Calculated properties

rhombohedral NaMg4As3 in R-3m, rhombohedral
functional: DFT (PBE)
magnetic moment: 0.00 Bohr magnetons per atom

rhombohedral BiCu3S3 in R3c, rhombohedral
functional: DFT (r2SCAN)
magnetic moment: 0.00 Bohr magnetons per atom

rhombohedral ZnSnF6 (zinc hexafluorostannate) in R-3, rhombohedral
functional: r²SCAN+U
magnetic moment: 0.00 Bohr magnetons per atom

orthorhombic LiSrBi in Pnma, orthorhombic
functional: r²SCAN+rVV10
magnetic moment: 0.00 Bohr magnetons per atom

tetragonal Mn2MoO5 in I41/amd, tetragonal
functional: r²SCAN+U+rVV10
magnetic moment: 0.00 Bohr magnetons per atom

rhombohedral Tl2GeTeO6 in R3, rhombohedral
functional: DFT (r2SCAN)
magnetic moment: 0.00 Bohr magnetons per atom

hexagonal CsHgI in P63/mmc, hexagonal
functional: DFT (PBE)
magnetic moment: 0.00 Bohr magnetons per atom

trigonal SrYb2O3 in P-3m1, trigonal
functional: r²SCANh
magnetic moment: 0.00 Bohr magnetons per atom

tetragonal SnF2 (tin difluoride) in P41, tetragonal
functional: HSE06+D3
magnetic moment: 0.00 Bohr magnetons per atom

SrMn3O4 in Pmmm
functional: r²SCAN+U
magnetic moment: 0.00 Bohr magnetons per atom

CaFe2Si2 in I4/mmm
functional: DFT (r2SCAN)
magnetic moment: 0.00 Bohr magnetons per atom

rhombohedral LaMo6Se6S2 in R-3, rhombohedral
functional: DFT (PBE)
magnetic moment: 0.00 Bohr magnetons per atom

monoclinic SbTeI (antimony telluride iodide) in C2/m, monoclinic
functional: r²SCAN+D4
magnetic moment: 0.00 Bohr magnetons per atom

trigonal K3V5O14 (potassium pentavanadate) in P31m, trigonal
functional: r²SCAN+rVV10
magnetic moment: 0.00 Bohr magnetons per atom

Be2B2O5 in Ccc2
functional: DFT (r2SCAN)
magnetic moment: 0.00 Bohr magnetons per atom

monoclinic Cs2ZnSn4 in C2, monoclinic
functional: DFT (PBE)
magnetic moment: 0.00 Bohr magnetons per atom

orthorhombic YbBrCl in Pnma, orthorhombic
functional: r²SCAN+rVV10
magnetic moment: 0.00 Bohr magnetons per atom

monoclinic AgAsS2 in Cm, monoclinic
functional: DFT (PBE)
magnetic moment: 0.00 Bohr magnetons per atom

zincblende magnesium telluride
functional: HSEsol
magnetic moment: 0.00 Bohr magnetons per atom

cubic CsAg in Pm-3m, cubic
functional: r²SCAN+rVV10
magnetic moment: 0.00 Bohr magnetons per atom

tetragonal MnTi2N2 in P4/nmm, tetragonal
functional: DFT (r2SCAN)
magnetic moment: 0.00 Bohr magnetons per atom

tetragonal MnFeIrO6 in P42nm, tetragonal
functional: DFT (r2SCAN)
magnetic moment: 0.67 Bohr magnetons per atom

monoclinic Tl2VO3 in P21/m, monoclinic
functional: r²SCAN+U
remark: the magnetic order is undecided
magnetic moment: 0.17 Bohr magnetons per atom

CaCoGe in Pnma
functional: DFT (r2SCAN)
magnetic moment: 0.00 Bohr magnetons per atom

monoclinic LaThTeBr5 in Pm, monoclinic
functional: rev-vdW-DF2
magnetic moment: 0.00 Bohr magnetons per atom

monoclinic B2O3 (diboron trioxide) in C2/c, monoclinic
functional: r²SCAN+rVV10
magnetic moment: 0.00 Bohr magnetons per atom

MnGa2 in I4/mmm
functional: DFT (r2SCAN)
magnetic moment: 1.08 Bohr magnetons per atom

orthorhombic HoSnBi in Cmcm, orthorhombic
functional: r²SCAN+rVV10
remark: 4f moments left out
magnetic moment: 0.00 Bohr magnetons per atom

AlCrVO7 in P1
functional: r²SCAN+U
magnetic moment: 0.00 Bohr magnetons per atom

Mg2PbP2 in P-3m1
functional: r²SCAN+rVV10
magnetic moment: 0.00 Bohr magnetons per atom

hexagonal La2CdAl3 in P6/mmm, hexagonal
functional: DFT (r2SCAN)
magnetic moment: 0.00 Bohr magnetons per atom

O3-potassium chromite
functional: DFT (r2SCAN)
magnetic moment: 0.00 Bohr magnetons per atom